HSE06 ΔSCF on r²SCAN geometries predicts that Ca on Hf's site next to interstitial Li in monoclinic HfO2 (P21/c) (charge -1, atom: O with 2 Hf at 1.99 to 2.07 Å, 1 Li at 2.04 Å and 1 Ca at 2.26 Å, 2.0 Å from the defect) (remark: such values missed their lab check) has an O 1s binding energy shift with respect to the corresponding site in the pristine bulk of -0.66 eV and an O 1s XPS chemical shift vs. the mean of all oxygen sites in the defect-free crystal of -0.92 eV.
HISS predicts that (V_O + N) near the interface of amorphous SiO2 with overlying monoclinic HfO2(001) (m-HfO2 side of interface 1, defect-interface separation 2.5 Å) (remark: one site in one model; not checked against measurements) has a passivation reaction energy (negative if exothermic) exchanging atoms with N2 molecules (Fermi level at mid-gap of monoclinic HfO2) of -0.23 eV and a passivation reaction energy (negative if exothermic) from NH3, releasing 3/2 H2 (Fermi level at mid-gap of monoclinic HfO2) of 1.00 eV.
r²SCAN predicts that In on Nb's site in amorphous NbN (mean over sites) (remark: not checked against measurements; a learned potential made the glass; some hops differ from the host atom's; sites were chosen for an easy hop of the host's atom) has a solute–vacancy binding energy for an adjacent Nb vacancy (positive = attraction) of 0.41 eV.
r²SCAN+rVV10 gives a polar Pca2_1 Hf0.5Zr0.5O2(111) slab between the (0001) faces of two ruthenium electrodes shorted together (6 cation planes thick, ordered alloy, hcp Ru strained to fit the film, abrupt single-domain model, polarization counted from cubic fluorite, with W in place of the metal of the electrode's first plane at its top interface, at the top electrode) (remark: this method missed its lab check; includes any change in the interface's bonding) a change in the interfacial barrier E_C − E_F on ferroelectric switching (P away from minus toward the electrode) of 0.31 eV and an effective interfacial screening length of 0.043 Å.
RPBE//r²SCAN+rVV10 predicts that the removal of one surface atom as CF4(g) on initially bare diamond(100), with symmetric dimers (2×1), after adsorbing 4.0 HF per nm² (1.01 nm² cell) (remark: not checked against measurements; an upper bound; r2SCAN+rVV10's magnetism here may be an artefact) has a removal energy of the most easily removed site found, with surface species providing any ligands of 11.74 eV.
r²SCAN predicts that an O atom (bonded to 1 In and 2 Ga; 3.55 Å from the defect) at interstitial H (charge +1; as a hydroxyl; nearest metals Ga at 2.4 Å, Ga at 2.5 Å, Ga at 2.9 Å, Ga at 2.9 Å and In at 3.4 Å) in amorphous multicomponent oxide with In, Ga and Zn cations in a mole ratio of 2:3:1 (remark: such values missed their lab check; a learned potential made the glass) has an oxygen-17 quadrupolar coupling C_Q of 4.35 MHz and an EFG asymmetry parameter η of 0.75.
PBEsol gives the band of the O-H stretch of hydrogen-bonded OH bonded to two Al (the lower in wavenumber of 2 such; one mode per cell) at the reacting site after the step O-SiMe3* + AlMe3 → O-AlMe2* + SiMe4 (earlier: SiMe3(NMe2) binds at O-H and loses NMe2 as HNMe2) on hydroxylated α-Al2O3(0001), with 15.3 bridging OH per nm² (1.4 nm² cell) (remark: not checked against measurements; the product may have lower forms; rough, from few k-points) a sum of the two in-plane components of the infrared intensity per cell of 130 km/mol.
LAK on r²SCAN geometries gives an In atom (bonded to 5 O; 3.34 Å from the defect) at interstitial H (charge -1; as a hydroxyl; nearest metals In at 2.5 Å, In at 2.7 Å, In at 2.8 Å, In at 3.2 Å and In at 3.3 Å) in amorphous multicomponent oxide with In, Ga and Zn cations in a mole ratio of 4:1:1 (remark: such values missed their lab check, which had only other elements; a learned potential made the glass; metals trap two of the electrons, and in HSE06 such forms are almost never as stable as charge +1; includes a lasting rearrangement of the glass) an indium-115 quadrupolar coupling C_Q of 373 MHz.
r²SCAN molecular dynamics predicts that the recoil ejection of Cl from the surface of initially bare Ge(100), with buckled dimers (p(2×2)), then modified (added HCl: 3.1 per nm²) (kick along the outward normal to the Cl atom, which has 1 Cl-Ge bond to the surface and is outermost, 1.28 nm² cell at 0 K, one trajectory after a recoil of 4.051 eV) has a peak retarding force on the recoiling chlorine atom of 2.24 eV/Å, a Cl height change z − z_0 at the peak restoring force of 0.58 Å, an emission angle with respect to the normal at the moment the chlorine escapes the surface of 20 degrees, a lateral kinetic energy of the Cl atom as it clears the surface of 0.06 eV, a kinetic energy E_k of the slab as the chlorine atom comes free of the surface of 0.13 eV and a Δr_max of the slab atoms as the ejected Cl comes clear of 0.38 Å.
harmonic transition-state theory on RPBE//rev-vdW-DF2 predicts that *HfBr2 + *H → *HfBr + *HBr over Si-terminated HfSi(210) (cell axes b < c < a) (remark: the saddle is mainly another motion than the bond's breaking) has a log10 of the forward rate coefficient in s⁻¹ per surface site at 200 °C, for unit coverages of the reactants of -11.5, a log10 of the forward rate coefficient in s⁻¹ per surface site at 300 °C, for unit coverages of the reactants of -7.0, a log10 of the forward rate coefficient in s⁻¹ per surface site at 400 °C, for unit coverages of the reactants of -3.8 and a log10 of the reverse reaction rate per site in s⁻¹ at unit coverages and 300 °C of 13.1.
r²SCAN predicts that Rh_i in zincblende GaAs (most favourable atomic arrangement for each defect charge) has an isotropic elastic dipole in charge state +1 with the Fermi level at the VBM (positive for lattice expansion) of 4.8 eV.
rev-vdW-DF2 with spin-orbit coupling predicts that AbA-BcB-AbA-BcB-CaC-stacked 5L MoSe2 (stacking order: bottom → top, anions: uppercase) (remark: not checked against measurements) has a calculated VBM–CBM gap of 0.88 eV.
G0W0@ωB97X-D3(BJ)//ωB97X-D3(BJ) predicts that gaseous TiCpCl (name: chloro(cyclopentadienyl)titanium) (remark: not checked against measurements) has a binding energy of occupied level 1 counted down from the HOMO, degenerate levels counted once of 7.0 eV, a binding energy of occupied level 2 counted down from the HOMO, degenerate levels counted once of 7.8 eV, a binding energy of occupied level 3 counted down from the HOMO, degenerate levels counted once of 9.6 eV, a binding energy of occupied level 4 counted down from the HOMO, degenerate levels counted once of 11.0 eV, a binding energy of occupied level 5 counted down from the HOMO, degenerate levels counted once of 11.6 eV and a binding energy of occupied level 6 counted down from the HOMO, degenerate levels counted once of 11.7 eV.
r²SCAN ΔSCF on r²SCAN+rVV10 geometries gives a surface Co atom (bonded to 9 Co, and to O of the adsorbate; 0.1 Å above the adsorbate-free surface's top heavy atom; one of 3 alike) beside the adsorbed product of the step MoO2Cl2 → MoO2Cl* + Cl* on pristine cobalt (0001) substrate (at a coverage of 1.19/nm²) (remark: its lab check passed, but had no case like this; the product may have lower forms; about the mean of a spin-split line) a XPS chemical shift of Co 2p3/2 from the substrate component of -0.09 eV, an initial-state contribution to the substrate-referenced cobalt 2p3/2 binding-energy shift of -0.12 eV and a final-state relaxation term in BE(Co 2p3/2) − BE(substrate Co 2p3/2) of 0.03 eV.
RPBE//r²SCAN+rVV10 predicts that the removal of one surface atom as Ti(g) on restructured C54 TiSi2(001) with 15.3 N nm⁻² adsorbed on the initially bare surface (surface area of 1.57 nm² per cell) (remark: not checked against measurements; a rebuilt layer, which a real surface needn't reach; an upper bound) has a removal energy of the most easily removed site found, with surface species providing any ligands of 7.07 eV.
harmonic transition-state theory on rev-vdW-DF2 predicts that the reaction Ni(tmeda)Cl* → NiCl* + tmeda* on Al-terminated NiAl(100) (tmeda: tetramethylethylenediamine) (remark: this method missed its lab check on barriers; no saddle was found on the path) has a base-10 logarithm of the forward reaction rate constant in s⁻¹ at 200 °C of 8.8, a base-10 logarithm of the forward reaction rate constant in s⁻¹ at 300 °C of 9.8, a base-10 logarithm of the forward reaction rate constant in s⁻¹ at 400 °C of 10.5 and a log10 of the reverse reaction rate per site in s⁻¹ at unit coverages and 300 °C of 11.1.
r²SCAN predicts that a Ga atom (bonded to 4 O; to 5 O without the defect; 2.57 Å from the defect) at interstitial H (charge -1; as H on metal; nearest metals Ga at 1.6 Å, Ga at 2.6 Å, Ga at 2.7 Å, Ga at 2.8 Å and Zn at 2.9 Å) in gallium zinc oxide (amorphous, 5 Ga per 1 Zn) (remark: such values missed their lab check; a learned potential made the glass; usually not the lowest form at this charge) has a ⁷¹Ga quadrupole coupling C_Q (eQV_zz/h) of 16.3 MHz and an EFG asymmetry parameter η of 0.88.
HSE06-D3(BJ)//r²SCAN+rVV10 with a CCSD(T) cluster correction predicts that the etch step (*O)3Si(NH2) + H2O(g) → (*O)2Si(NH2)(OH) + *OH (H2O breaking the Si-O back bond) on α-cristobalite SiO2 (101) slab, NH2 coverage 4.9 nm⁻² (simulation cell of 1.63 nm²) (remark: not checked against measurements; the surface is metastable, as it has a lower form) has an energy change on adsorption of the intact reactant (negative if bound) of -0.46 eV and a product energy minus the sum of the isolated reactant energies of 0.04 eV.
r²SCAN on r²SCAN+rVV10 geometries predicts that a Cl atom (in Cl3Ga; bonded to Ga, and to Si of the surface) of reacted GaCl3 (inserted into a surface Ge-Si bond) on Si0.5Ge0.5(100)-(2×1) slab whose dimer atoms each carry one H (at a coverage of 0.82/nm²) (remark: one random arrangement of the alloy; other products may be lower) has a ground-state partial charge on Cl from Bader analysis of -0.72 e, a Bader charge on Cl in the core-hole state, including the charge of the hole of -0.04 e and an extra electrons in the adsorbate's Bader volumes with the core hole relative to the ground state (overestimate of charge transfer) of 0.30.
PBEsol ΔSCF on r²SCAN+rVV10 geometries predicts that a Hf atom (in C6H16HfN2; bonded to 2 N, and to 4 O of the surface) of the adsorbed product of the step O-H* + O-Hf(NEtMe)3* → (O)2Hf(NEtMe)2* + HNEtMe (earlier: Hf(NEtMe)4 binds at O-H and loses NEtMe as HNEtMe) on hydroxylated m-ZrO2(-111) slab with 4.5 bridge-bonded OH per nm² of surface (at a coverage of 0.75/nm²) (remark: its lab check passed, but had no case like this; its calibration, in a metal, may not carry over; the product may have lower forms; less sure for a transition metal in a compound) has a Hf 4f7/2 core-level binding energy (CLBE, from the surface's pre-adsorption vacuum level, aligned to one measured peak) of 19.66 eV.
r²SCAN+rVV10//rev-vdW-DF2 predicts that the reaction HCOOH* → CHOH* + O* on Ru(10-15) precovered with 8.9 CO per nm² (1.35 nm² cell) (remark: not checked against measurements; the layer rearranges into a higher form than its reference, and a lower one may exist; the search may have missed a lower arrangement of the layer) has a reaction energy for separately adsorbed reactants and products of 0.34 eV.
PBEsol gives ruthenium segregated at the Mo(110)∥N-terminated wz-AlN(000-1) coincidence interface (solute coverage 1 atom per 0.84 nm², 6:5 coincidence cell, 19.5° rotation, AlN strained 1.4% and -0.6%) (remark: the same calculation in r2SCAN missed its lab check; an idealized interface, with no sites tried inside the AlN; includes a transfer of charge that parted faces wouldn't have) a Rice-Wang ΔW_sep per solute, solute retained on the cleaved AlN surface (< 0 embrittling) of -0.15 eV.
r²SCAN+rVV10//rev-vdW-DF2 predicts that N2H4* → NH2NH* + H* on Mo(110) precovered with 2.9 (CH3)3CN/nm² (in-plane cell area 1.75 nm²) (remark: not checked against measurements) has a reaction energy for separately adsorbed reactants and products of -1.64 eV.
LAK on r²SCAN geometries predicts that a Ga atom (bonded to 4 O at 1.82 to 1.86 Å) (the highest in coupling of 3 such) in amorphous In-Ga-Zn oxide (In:Ga:Zn = 1:4:1) (defect-free, quenched sample 5) (remark: such values missed their lab check; a learned potential made the glass) has a ⁷¹Ga quadrupole coupling C_Q (eQV_zz/h) of 14.7 MHz.